First-principles data

formula; system; method; remark; result
[MoO2(O2)(H2O)2] = [MoO2(O2)(OH)]⁻ + H2O + H⁺ in water; ligand, in any protonation state: peroxide; ωB97M-V/SMD//B3LYP-D4 with 12 explicit outer waters plus a DLPNO-CCSD(T) correction found without them; "the same calculation in ωB97M-V/SMD missed its lab check; the method's mean absolute error on like measurements is 1.9 log units"; ionisation constant pKa at 25 °C 3.5
acid–base equilibrium [NbO(OH)(H2O)4]²⁺ ⇌ H⁺ + [NbO(OH)2(H2O)3]⁺ in aqueous medium; -; r²SCAN-D4/SMD//B3LYP-D4 with 12 explicit outer waters; "the same calculation in ωB97M-V/SMD missed its lab check; the method's mean absolute error on like measurements is 2.6 log units"; ionisation constant pKa at 25 °C -1.4
acid dissociation equilibrium C9H7NO ⇌ H⁺ + C9H6NO⁻ in aqueous solution; ligand, in any protonation state: 8-hydroxyquinolinate; ωB97M-V/SMD//B3LYP-D4 with 12 explicit outer waters; the method's mean absolute error on like measurements is 1.1 log units; "ionisation constant pKa at 25 °C 7.5; standard reaction Gibbs energy at 25 °C 43.0 kJ/mol"
dissociation of [Ga(C3H2O4)(H2O)4]⁺ into [Ga(C3H2O4)(OH)(H2O)3] and H⁺ in aqueous solution; ligand, in any protonation state: malonate; r²SCAN-D4/SMD//B3LYP-D4 with 12 explicit outer waters; "the same calculation in ωB97M-V/SMD missed its lab check; the method's mean absolute error on like measurements is 2.6 log units"; ionisation constant pKa at 25 °C 3.6
reaction [Pb(H2O)6]²⁺ ⇌ [Pb(OH)(H2O)4]⁺ + H2O + H⁺ in aqueous solution; -; ωB97M-V/SMD//B3LYP-D4 with 12 explicit outer waters; "this method missed its lab check; the method's mean absolute error on like measurements is 1.6 log units"; "ionisation constant pKa at 25 °C 6.3; standard reaction Gibbs energy at 25 °C 35.8 kJ/mol"
aqueous deprotonation with ligand loss [Cu(H3SiO4)(H2O)5]⁺ → [Cu(H3SiO4)(OH)(H2O)3] + H2O + H⁺; ligand, in any protonation state: silicate; PBE0-D3(BJ)/SMD//B3LYP-D4 with no outer waters and a literature proton hydration energy; "the same calculation in ωB97M-V/SMD missed its lab check; the method's mean absolute error on like measurements is 4.1 log units"; ionisation constant pKa at 25 °C 7.0
the aqueous equilibrium [Al(OH)2(H2O)3]⁺ ⇌ [Al(OH)3(H2O)2] + H⁺; -; ωB97M-V/SMD//B3LYP-D4 with 12 explicit outer waters; "this method missed its lab check; the method's mean absolute error on like measurements is 1.6 log units"; "ionisation constant pKa at 25 °C 5.5; standard reaction Gibbs energy at 25 °C 31.4 kJ/mol"
loss of H⁺ from the monoanion C3H6NO2S⁻ to form the dianion C3H5NO2S²⁻ in water; ligand, in any protonation state: L-cysteinate; r²SCAN-D4/SMD//B3LYP-D4 with 12 explicit outer waters; the method's mean absolute error on like measurements is 2.0 log units; ionisation constant pKa at 25 °C 8.4
acid–base equilibrium [Mn(C3H4N2)(H2O)5]²⁺ ⇌ H⁺ + [Mn(C3H4N2)(OH)(H2O)4]⁺ in aqueous medium; ligand, in any protonation state: pyrazole; PBE0-D3(BJ)/SMD//B3LYP-D4 with no outer waters and a literature proton hydration energy; "the same calculation in ωB97M-V/SMD missed its lab check; the method's mean absolute error on like measurements is 4.1 log units"; ionisation constant pKa at 25 °C 11.5
aqueous acid–base equilibrium [VO(OH)2(H2O)2] ⇌ H⁺ + [VO(OH)3(H2O)]⁻; -; PBE0-D3(BJ)/SMD//B3LYP-D4 with 12 explicit outer waters; "the same calculation in ωB97M-V/SMD missed its lab check; the method's mean absolute error on like measurements is 2.2 log units"; ionisation constant pKa at 25 °C 6.2
dissociation of [Ni(C2H4NO2)(H2O)4]⁺ into [Ni(C2H4NO2)(OH)(H2O)3] and H⁺ in aqueous solution; ligand, in any protonation state: glycinate; PBE0-D3(BJ)/SMD//B3LYP-D4 with no outer waters and a literature proton hydration energy; "the same calculation in ωB97M-V/SMD missed its lab check; the method's mean absolute error on like measurements is 4.1 log units"; ionisation constant pKa at 25 °C 15.2
the aqueous equilibrium [Pd(NH3)(H2O)3]²⁺ ⇌ [Pd(NH3)(OH)(H2O)2]⁺ + H⁺; -; r²SCAN-D4/SMD//B3LYP-D4 with no outer waters and a literature proton hydration energy; "the same calculation in ωB97M-V/SMD missed its lab check; the method's mean absolute error on like measurements is 4.0 log units"; ionisation constant pKa at 25 °C -0.4